Simulation summary

Calculations on Ba2PuTcO6 (Fm-3m) with r2SCAN meta-GGA yield a formation energy per atom of -2.87 eV atom⁻¹.
With r2SCAN meta-GGA, we obtain for Zr₂AuZn₂ (P4/mbm, no. 127) a closest Zn–Zn contact distance of 2.46 Å, a shortest Au–Zn distance of 2.63 Å and a shortest Zr–Zn distance of 2.76 Å.
With r2SCAN shifted to the HSE06 gap, we obtain for BaBeH₄ (P4₂/nmc, no. 137) a static index of refraction (electronic only) of 1.84, a high-frequency dielectric constant of 3.38, a real part of the complex refractive index at 589 nm of 1.89, a long-wavelength birefringence of 0.004, a birefringence at 589 nm of 0.002 and an Abbe no. of 24.
With r2SCAN meta-GGA, we obtain for CuPdSe₃ (P2₁/m, no. 11) a volume-normalized absorption cross section of a small nanosphere in water (400–700 nm) of 23 μm²/μm³ and a volume-normalized absorption cross section of a small nanosphere in water (700–1350 nm) of 4.7 μm²/μm³.
With r2SCAN+rVV10, we obtain for Tl₂AgBrCl₃ (Amm2, no. 38) a magnitude of the Br quadrupole coupling constant of 238 MHz and a highest nuclear quadrupole resonance frequency of bromine of 119 MHz.
Calculations on Y4BeI5 (C2/m) with r2SCAN+rVV10 yield an Y 4d orbital occupancy per atom of 2.0, an occupied Y 4d band center relative to the Fermi level of -2.51 eV, an I 5p orbital occupancy per atom of 5.3 and an occupied I 5p band center relative to the Fermi level of -4.71 eV.
Calculations on VPd₁₅In₄ (P4/mmm, no. 123) with r2SCAN meta-GGA yield a closest Pd–Pd contact distance of 2.71 Å, a shortest V–Pd distance of 2.71 Å and a shortest Pd–In distance of 2.80 Å.
With r2SCAN meta-GGA, we obtain for Ca₂ZnAl₇ (P4̄m2, no. 115) a mean imaginary part of the interband dielectric function from 800 to 2500 nm of 26.